## K2WCl2F4 (C2/m)
r²SCAN+U results
per-atom electron population of the occupied F(2p) states: 5.6
occupied F 2p band centre relative to the VBM: -4.69 eV

## tetragonal RuLaGeN (P4/nmm, tetragonal)
r2SCAN meta-GGA results
per-atom electron population of the occupied La(5d) states: 1.5
E_F-referenced center of mass of the occupied La 5d partial DOS: -3.28 eV
per-atom electron population of the occupied La(4f) states: 0.2
E_F-referenced center of mass of the occupied La 4f partial DOS: -2.50 eV
per-atom electron population of the occupied Ru(4d) states: 7.5
E_F-referenced center of mass of the occupied Ru 4d partial DOS: -2.33 eV